First-principles data

Q: What does PBEsol+DMFT give for Mn6S4SeTe (Cm) (in the Cd6S4SeTe lattice)?
A: The highest long-lived on-site d-electron moment in the paramagnetic (PM) phase is 4.854 μB and the instantaneous d-shell moment (maximum over sites) is 4.869 μB.

Task: estimate the SG4 result for Nb2Zr2Si3 (C2/m).
Answer: average DOS within approximately ±0.2 eV of the Fermi level 0.444 states/eV per atom

Q: What does LDA give for CTe2 (P42/mnm)?
A: The average volume per atom is 31 Å³/atom.

Task: estimate the MACE-MPA-0 (machine-learned potential) result for Cr7Si (I4/mmm).
Answer: average volume per atom 12 Å³/atom

Task: estimate the r2SCAN result for PbV12As3 (Fm-3).
Answer: average volume per atom 14 Å³/atom

Q: What does HSE06 give for FeSi-type AlPt (-0.8% [001] uniaxial strain)?
A: The average DOS within approximately ±0.2 eV of the Fermi level is 0.152 states/eV per atom, the energy relative to the unstrained structure is 0.617 meV/atom and the uniaxial stress σ (positive in tension) is -1.831 GPa.

Task: estimate the HSE06 result for SnMgCu2S3Se (Cc) (remark: doubtful).
Answer: computed minimum direct band gap 0.348 eV

Q: What does PBEsol give for PdCo (Pnma)?
A: The average volume per atom is 13 Å³/atom.